Formula; Symmetry; System; Theory; Remark; Result
beta-gallium oxide; -; point defect Se_O, charge +3, spin 1/2, on the O site with 3 Ga at a mean 1.91 Å, about C1 symmetry, nucleus: Se with 1 O at 1.78 Å and 3 Ga at 2.51 to 2.89 Å, part of the defect and with the most spin; HSE06; "this charge is never the stable one; the isotropic part lacks core polarization; in a test radical the isotropic part was over 25% off the all-electron value"; "isotropic ⁷⁷Se hyperfine coupling a 48.4 MHz; axial ⁷⁷Se hyperfine coupling b (A∥ = a + 2b) 361 MHz"
Si(100)-(2×1) with the dangling bond of each dimer atom saturated by H; -; "band of the rock of CH3 bonded to C (mixed with the Hf-N stretch of N bonded to two C and Hf; rock of CH2 bonded to C and N; the lower in wavenumber of 2 such; one mode per cell) at the reacting site after the step Si-H* + Hf(NEt2)4 → Si-Hf(NEt2)3* + HNEt2, cell covering 1.2 square nanometres"; rev-vdW-DF2; the product may have lower forms; harmonic wavenumber 579 cm-1
the reaction N2H4* + I* → NH2NH* + HI* on N-terminated ε-TaN(10-11); -; -; harmonic transition-state theory on optB88-vdW//rev-vdW-DF2; the same calculation in rev-vdW-DF2 missed its lab check on barriers; "log10 of the forward rate constant in s⁻¹ (200 °C, per site at unit coverages) -2.2; log10 of the forward rate constant in s⁻¹ (300 °C, per site at unit coverages) 0.5; log10 of the forward rate constant in s⁻¹ (400 °C, per site at unit coverages) 2.4; log10 of the backward rate constant in s⁻¹ (300 °C, per site at unit coverages) 8.1"
aqueous-phase scission of the scandium–oxygen bond in ScF2(H2O)-OSc(OH)2(H2O) (a molecular model for Sc2O3) by the F⁻ ion; -; 3 additional explicit waters, etchant concentration 1 mol/L, via initial coordination of the entering group to the metal; PBE0-D3(BJ)/SMD//B3LYP-D4; "this method missed its lab check; includes the metal's uptake of water; the metal may hold too few waters; forms with a further bridge, which can be much lower, were left out"; "Gibbs energy of the reactant complex relative to the separated reactants (25 °C) -52.7 kJ/mol; Gibbs energy of the first intermediate relative to the separated reactants (with the bond whole and a new group other than water on the metal, 25 °C) -74.1 kJ/mol; Gibbs energy of the second transition state relative to the separated reactants (2 H transfers, 25 °C) -41.8 kJ/mol; Gibbs energy of the second intermediate relative to the separated reactants (with the bond whole and a new group other than water on the metal, 25 °C) -45.9 kJ/mol; Gibbs energy of the third transition state relative to the separated reactants (Sc-O breaks, 25 °C) -30.6 kJ/mol"
2H-MoTe2; P63/mmc; interstitial Ni; HSE06; "a lower state may be missing; this method missed its lab check on levels"; emission width at 300 K (electron capture at charge +1) 0.20 eV
amorphous indium gallium zinc oxide with an atomic ratio of In:Ga:Zn = 10:1:1; -; "O atom (bonded to 4 In; 3.37 Å from the defect) (the higher in shift of 2 such) at an O vacancy (charge +2; the missing O was bonded to 2 In and 1 Zn; nearest metals In at 2.4 Å, Zn at 2.5 Å, In at 2.6 Å, In at 3.3 Å and In at 3.6 Å)"; r²SCAN; "not checked against measurements; a learned potential made the glass; the structure isn't a minimum in HSE06; includes a lasting rearrangement of the glass; without the cell's charged background, about 0.2 eV higher per unit of positive charge; with the core hole its sign may differ"; "initial-state O 1s binding-energy shift (relative to its element's mean in the defect-free film) 0.49 eV; initial-state O 1s binding-energy shift (relative to the same atom without the defect) 0.05 eV"
elementary step Mo(N(CH3)2)4(ads) → Mo(N(CH3)2)3(ads) + N(CH3)2(ads) on an Mo(321) surface precovered by 5.4 Si per nm²; -; 1.67 nm² of surface per periodic cell; RPBE//rev-vdW-DF2; "the barrier may be too high, as the path starts above the reactants' lowest state; only an estimate, as no saddle converged; the reactant is unbound in this method, so this means little"; activation barrier from the adsorbed reactant 0.93 eV
Ta at an Ni site in a-Ni50Ta50; -; averaged over sites; RPBE on r2SCAN geometries; "not checked against measurements; a learned potential made the glass; only 2 sites gave a value"; substitution energy (against bulk Ta and bulk Ni) 0.98 eV